According to PBE, Re3RuTi4 (Im-3m) has an E_form of -0.47 eV atom⁻¹.

At the r2SCAN level, K2OsNbO6 (Fm-3m) shows a volume of 12.3 Å³/atom.

At the r2SCAN level, O4TeZn (I-4) shows a calculated Eg of 2.78 eV.

According to r2SCAN+U, NiO6Tl3 (Cmc21) has a net magnetization of 0.00 Bohr magnetons per atom.

According to HSE06, CoO2Rb (Pna21) has a calculated Eg of 3.16 eV.

According to r2SCAN, B6C5W8 (R-3m) has a volume of 10.0 Å³/atom.

At the r2SCAN level, Be5Fe (P-3m1) shows a G of 138 GPa and a modulus of elasticity in tension of 308 GPa.

At the r2SCAN level, Pt3ZnZr2 (P4/mmm) shows a net magnetization of 0.00 Bohr magnetons per atom.